First-principles data

Q: What does r2SCAN+rVV10 give for a polar Pca2_1 Hf0.5Zr0.5O2(001) slab between the (111) faces of two molybdenum electrodes shorted together (8 cation planes thick, ordered alloy, bcc Mo strained to fit the film, abrupt single-domain model, polarization counted from cubic fluorite, at the interface that the polarization points away from) (remark: not checked against measurements; the electrode is strained by up to 6.3%; an electrode reconstructed)?
A: The areal density of contacts from the film's Zr to the electrode's Mo is 8.8 per nm², the shortest length of contacts from the film's Zr to the electrode's Mo is 3.47 Å and the mean length of contacts from the film's Zr to the electrode's Mo is 3.64 Å.